polar orthorhombic (Pca21) Hf0.5Zr0.5O2 with La on 3.12% of the cation sites, Sc on 3.12% of the cation sites and compensating vacancies on 1.56% of the O sites (stress-free, one quasi-random Hf15Zr15LaScO63 cell, uniform polarization reversal through the tetragonal structure) was studied in HSE06 on r2SCAN+rVV10 geometries (remark: the tetragonal structure is distorted), where its calculated band gap (at the transition state) equals 5.43 eV.
a rutile TiO2/GeO2 (001) superlattice (3 and 3 cation planes in turn, stress-free, space group Amm2) was studied in DD-PBE0 on r2SCAN+rVV10 geometries (remark: not checked against measurements), where its calculated band gap equals 3.47 eV.
Within optB86b-vdW, a parallel bilayer of H-WTe2 on H-MoTe2 in AbA BcB stacking (bottom-up stacking notation, uppercase anions, strained into a commensurate 1×1 cell) (remark: not checked against measurements) is found to have a calculated band gap of 0.94 eV.
Within HSE06 on r2SCAN+rVV10 geometries, Sn-substituted rutile TiO2 (7 Sn_Ti per 8-f.u. cell) (one quasi-random cell, stress-free, space group Immm) (remark: not checked against measurements) is found to have a calculated band gap of 3.46 eV.